Calculated properties

CaMgGe in P4/nmm; PET-OMat-S+D3(BJ) (machine-learned potential); frequency of the lowest Γ-point optical mode (negative values denote imaginary frequencies): 103.5 cm-1
ScTaRuFe in F-43m; PET-OMat-S (machine-learned potential); frequency of the lowest Γ-point optical mode (negative values denote imaginary frequencies): 160.2 cm-1